* C2 Cr1 O6 Rb1 (R-3, No. 148), neutral carbon interstitial, 40-atom supercell: r2SCAN net spin moment of the cell 12 μB, largest spin moment on one atom 2.578 μB
* HfPt6Cu (P4/mmm), Mn substituting for Cu, 1 in 4: HSE03 (remark: doubtful) net spin moment of the cell 4.82 μB
* BaAl2O4 (P6322), Br substituting for O (5-fold site), 4.17% Br: r2SCAN net spin moment of the cell 1 μB, largest spin moment on one atom 0.033 μB
* La2WO6 (P21/c), N substituting for O (site 2 of 3), 1 in 24: r2SCAN+D3(BJ) net spin moment of the cell 1 μB, largest spin moment on one atom 0.701 μB
* Cu2 Pt9 W1 (P4/mmm, No. 123), copper-site nickel, 1 of 8 replaced: r2SCAN (remark: doubtful: two programs disagree under PBEsol) net spin moment of the cell 1.914 μB, largest spin moment on one atom 1.207 μB
* wolframite-type ScTaO4 (P2/c), Hf substituting for Ta, 12.5% Hf: PBEsol net spin moment of the cell 0.923 μB, largest spin moment on one atom 0.084 μB
* Cr1 H1 O2 (Pc, No. 7), chromium-site nickel, 1 of 12 replaced: LDA (remark: doubtful: the moment doesn't fit the electron count, so bands are partly filled on this k-mesh) net spin moment of the cell 1.327 μB, largest spin moment on one atom 2.659 μB
* C15 UIr2, uranium-site zirconium, 1 of 8 replaced: r2SCAN (remark: doubtful) net spin moment of the cell 13.05 μB
* Cd2 Hg1 S6 Zn3 (P3m1, No. 156), neutral cadmium vacancy (site 1 of 2), 36-atom supercell: BEEF-vdW (remark: doubtful: the moment doesn't fit the electron count, so bands are partly filled on this k-mesh) net spin moment of the cell 1.272 μB, largest spin moment on one atom 0.144 μB
* face-centered cubic Ni, rhodium at a substitutional site, 1 of 27 replaced: PBEsol (remark: doubtful) net spin moment of the cell 17.4 μB
* F1 O3 P1 Sr1 (P21/c, No. 14), neutral strontium vacancy, 24-atom supercell: LDA net spin moment of the cell 0.000 μB, largest spin moment on one atom 0.001 μB
* C1 N1 (Pnnm, No. 58), nitrogen-site beryllium, 1 of 16 replaced: r2SCAN net spin moment of the cell 1 μB, largest spin moment on one atom 0.191 μB
* O1-NiO2, nickel-site cadmium, 5.56% Cd doping: rVV10 net spin moment of the cell 2 μB, largest spin moment on one atom 0.246 μB
* Al3 As6 B1 Ga2 (Cm, No. 8), neutral gallium interstitial, 72-atom supercell: r2SCAN+D3(BJ) net spin moment of the cell 1 μB, largest spin moment on one atom 0.080 μB
* Al1 In3 O6 (P-6m2, No. 187), oxygen-site phosphorus (next to 4 In), 1 of 18 replaced: r2SCAN net spin moment of the cell 1 μB, largest spin moment on one atom 0.510 μB
* In1 N8 Sc5 Y2 (R3m, No. 160), neutral scandium vacancy (site 2 of 5), 48-atom supercell: PBEsol (remark: doubtful: the moment doesn't fit the electron count, so bands are partly filled on this k-mesh) net spin moment of the cell 1.625 μB, largest spin moment on one atom 0.254 μB
* Ca1 Mg2 S3 (P-3m1, No. 164), neutral magnesium interstitial, 24-atom supercell: PBEsol (remark: doubtful) net spin moment of the cell 0.222 μB, largest spin moment on one atom 0.074 μB
* Al1 O4 V1 (F-43m, No. 216), vanadium-site titanium, 25% Ti doping: r2SCAN net spin moment of the cell 1 μB, largest spin moment on one atom 0.174 μB
* Na2 O13 Ti6 (C2/m, No. 12), neutral antisite titanium on the sodium sublattice, 42-atom supercell: vdW-DF2 net spin moment of the cell 3.002 μB, largest spin moment on one atom 1.378 μB
* Cr7 Se8 (C2/m, No. 12), selenium-site bromine (site 1 of 3), 1 of 16 replaced: HISS net spin moment of the cell 7.176 μB, largest spin moment on one atom 3.552 μB
* Al3 In1 P3 Sb1 (R3m, No. 160), neutral indium vacancy, 32-atom supercell: MS1 (remark: doubtful: the moment doesn't fit the electron count, so bands are partly filled on this k-mesh) net spin moment of the cell 1.214 μB, largest spin moment on one atom 0.314 μB
* Ag1 Al1 S2 (P3m1, No. 156), aluminum-site platinum, 1 of 9 replaced: r2SCAN net spin moment of the cell 1 μB, largest spin moment on one atom 0.410 μB
* O8 Ti1 Zr3 (P-43m, No. 215), oxygen-site nitrogen (4-fold site), 3.12% N doping: PBEsol net spin moment of the cell 1 μB, largest spin moment on one atom 0.395 μB
* In2HfSiO7 (Cm), Pb substituting for In, 1 in 6: r2SCAN+rVV10 net spin moment of the cell 1 μB, largest spin moment on one atom 0.259 μB
* Al1 As8 Ga7 (Cm, No. 8), neutral antisite arsenic on the gallium sublattice (site 3 of 7), 48-atom supercell: WC net spin moment of the cell 0.094 μB, largest spin moment on one atom 0.009 μB
* Cs1 Ga1 H4 (Pnma, No. 62), gallium-site tin, 12.5% Sn doping: r2SCAN+D3(BJ) net spin moment of the cell 1 μB, largest spin moment on one atom 0.179 μB
* monoclinic MnGeO3, germanium-site bismuth, 1 of 8 replaced: PBEsol (remark: not the ground state) net spin moment of the cell 39 μB, largest spin moment on one atom 4.228 μB
* RbCrSnSe4 (Pm), Ga substituting for Sn, 1 in 4: r2SCAN net spin moment of the cell 11 μB, largest spin moment on one atom 3.024 μB
* Br4 Ra1 Sr1 (R-3m, No. 166), neutral bromine vacancy (10-fold site), 24-atom supercell: r2SCAN net spin moment of the cell 0.999 μB, largest spin moment on one atom 0.044 μB
* Ca4PAsBr2 (P2/m), neutral Ca vacancy (next to 1 As, 3 Br and 2 P), 32-atom cell: vdW-DF net spin moment of the cell 2 μB, largest spin moment on one atom 0.417 μB
* γ-CuMoO4, copper-site iron (site 1 of 3), 1 of 6 replaced: PBEsol net spin moment of the cell 7 μB, largest spin moment on one atom 3.682 μB
* Al1 Cu1 S1 Te1 (Cc, No. 9), tellurium-site bismuth, 1 of 8 replaced: TASK net spin moment of the cell 0.988 μB, largest spin moment on one atom 0.272 μB